W3Au in Pm-3n by r2SCAN (remark: doubtful) -> electronic DOS in a window of about ±0.2 eV centered on the Fermi energy 0.599 states/eV per atom
Ca2Zr2N5 in P4/mmm by LDA -> electronic DOS in a window of about ±0.2 eV centered on the Fermi energy 0.488 states/eV per atom
CoPdSn2 in P-3m1 by LDA -> electronic DOS in a window of about ±0.2 eV centered on the Fermi energy 0.577 states/eV per atom, average Fermi velocity 6.171 10⁵ m/s
Pd3In in Pm-3m by r2SCAN -> electronic DOS in a window of about ±0.2 eV centered on the Fermi energy 0.756 states/eV per atom, average Fermi velocity 3.695 10⁵ m/s
DyCu2Si2 in I4/mmm, +2% uniaxial strain along [001], other dimensions held by PBEsol+SOC (remark: doubtful: the cells may be in different spin or electronic states, so their differences needn't come from the stated change) -> electronic DOS in a window of about ±0.2 eV centered on the Fermi energy 1.540 states/eV per atom, max. atomic spin moment m_s 4.561 Bohr magnetons, largest absolute orbital contribution to an atom's magnetic moment 3.031 Bohr magnetons; vs expt.: unstrained DyCu2Si2 (I4/mmm): ordered moment 8.3 μB (for Dy)
Zr2AgNi3In2 in P-4m2, ε_[001] = -3%, uniaxial by LDA -> electronic DOS in a window of about ±0.2 eV centered on the Fermi energy 0.676 states/eV per atom
Sr2RuAlO6 in Fm-3m by PBEsol (remark: not the ground state) -> electronic DOS in a window of about ±0.2 eV centered on the Fermi energy 0.313 states/eV per atom, degree of spin polarisation around E_F 11.66 %, max. atomic spin moment m_s 1.200 Bohr magnetons
TiOCl in Pmmn by r2SCAN+D3(BJ) (remark: doubtful: the average over energy may be far from the value at the Fermi level itself, and can even change the other way) -> electronic DOS in a window of about ±0.2 eV centered on the Fermi energy 0.515 states/eV per atom
Ag4Co in Ibam, +1.5% uniaxial strain along [100] by MS1 -> electronic DOS in a window of about ±0.2 eV centered on the Fermi energy 0.363 states/eV per atom, degree of spin polarisation around E_F -22.19 %, max. atomic spin moment m_s 1.990 Bohr magnetons
Au8Ag in I4/mmm by r2SCAN+rVV10 -> electronic DOS in a window of about ±0.2 eV centered on the Fermi energy 0.235 states/eV per atom
ZrTiV3Fe in R3m by r2SCAN+rVV10 -> electronic DOS in a window of about ±0.2 eV centered on the Fermi energy 0.903 states/eV per atom
Sn4B2TeSe in P-6m2, cell parameters taken from Sn4C2TeSe by r2SCAN -> electronic DOS in a window of about ±0.2 eV centered on the Fermi energy 0.323 states/eV per atom
Sn2HgS3 in I4/mmm by r2SCAN+rVV10 -> electronic DOS in a window of about ±0.2 eV centered on the Fermi energy 0.267 states/eV per atom, polycrystalline shear modulus in the Voigt-Reuss-Hill approximation 18.04 GPa, E_Hill 49.55 GPa, c11 106.3 GPa, c12 63.00 GPa, c13 38.59 GPa
CaPdSn2 in Cmcm, cell parameters taken from BaPdSn2 by PBEsol -> electronic DOS in a window of about ±0.2 eV centered on the Fermi energy 0.492 states/eV per atom
ordered Mg0.25Zn0.75Pd in P4/mmm by r2SCAN+SOC -> electronic DOS in a window of about ±0.2 eV centered on the Fermi energy 0.215 states/eV per atom
Sr2Fe2CP2 in C2/m by r2SCAN -> electronic DOS in a window of about ±0.2 eV centered on the Fermi energy 0.530 states/eV per atom